Simulation summary

At the r2SCAN ΔSCF on r2SCAN+rVV10 geometries level, a C atom (bonded to 2 H and 2 C; C-C 1.52 to 1.53 Å) of intact adsorbed BuOH on amorphous SiO2 after drying, with 1.4 free OH/nm² and exposed, strained Si centers (surface concentration Γ = 0.69 nm⁻²) (remark: its lab check passed, but had no case like this; one small patch, and a learned potential made the glass; the surface is metastable, as it has a lower form) shows an E_B(C 1s) (adsorbate-free surface E_vac = 0, calibrated to one experimental line) of 290.77 eV.